DFT results

SnSSe in P-3m1, sheet, 1 layer | LDA (remark: doubtful) | CBM depth below vacuum: 5.70 eV